Crystal; Space group; Case; Theory; Remark; Result
AlAs (aluminum arsenide); -; complex formed by a vacancy on the As sublattice and an interstitial H atom (V_As–H_i), in its lowest form at each charge; hybrid DFT (HSE06); "it may have changed its form; not checked against measurements"; change in defect formation energy at -2% biaxial strain in the (001) plane, most favorable orientation, charge state +2, Fermi level at the VBM 53 meV
diamond cubic Si; Fd-3m; Mn on Si's site, in its lowest form at each charge; hybrid DFT (HSE06); a charge isn't stable at this strain; "change in defect formation energy at -2% biaxial strain in the (001) plane, most favorable orientation, charge state -2, Fermi level at the VBM -112 meV; change in defect formation energy at +2% biaxial strain in the (001) plane, most favorable orientation, charge state -2, Fermi level at the VBM -469 meV"
C (carbon); No. 227; divacancy (V_C–V_C), in its lowest form at each charge; hybrid DFT (HSE06); "the spin is unsure; it may have changed its form"; change in defect formation energy at -2% biaxial strain in the (001) plane, most favorable orientation, charge state -1, Fermi level at the VBM -464 meV
Ge (germanium); -; interstitial F atom (F_i), in its lowest form at each charge; hybrid DFT (HSE06); a charge isn't stable at this strain; change in defect formation energy at -2% biaxial strain in the (001) plane, most favorable orientation, charge state +1, Fermi level at the VBM 314 meV